Computed values

When Hg2Zn3Se2STe2 [No. 1] (P1 atomic arrangement with 59% mixed pairs) is calculated with hybrid DFT (HSE06) (remark: doubtful: it includes the strain energy of another functional's geometry), the energy relative to the Cm order with 46% unlike pairs is 1.484 meV/atom.
When PbCd2ZnSe4 [No. 1] (P1 atomic arrangement with 58% mixed pairs) is calculated with OFR2 (remark: doubtful: it includes the strain energy of another functional's geometry), the energy relative to the Cm order with 46% unlike pairs is -12.31 meV/atom.